With rVV10, we obtain for a neutral vacancy on the Sn sublattice (V$_{\mathrm{Sn}}$) in Pt$_{3}$SnS$_{4}$Se$_{4}$ [P3m1] (48 atoms per supercell, pure elements as reference) a formation enthalpy of 4.33 eV.

With MS0, we obtain for a neutral vacancy on the Ga sublattice (V$_{\mathrm{Ga}}$) (site 3 of 3) in Al$_{2}$Ga$_{2}$PAs$_{3}$ [Cm] (32 atoms per supercell, pure elements as reference) (remark: doubtful: it includes the strain energy of another functional's geometry) a formation enthalpy of 4.10 eV.

Calculations on neutral antisite As on the P sublattice (As$_{\mathrm{P}}$) (site 3 of 4) in Ga$_{5}$InP$_{4}$As$_{2}$ [Cm] (36 atoms per supercell, pure elements as reference) with AM05 (remark: doubtful: it includes the strain energy of another functional's geometry) yield a formation enthalpy of 0.12 eV.

With r2SCAN+SOC, we obtain for a neutral P vacancy (site 2 of 2) in Ta5As2P3 [P-6m2] (30-atom cell, from the pure elements) (remark: doubtful: it includes the strain energy of another functional's geometry) a formation enthalpy of 4.81 eV.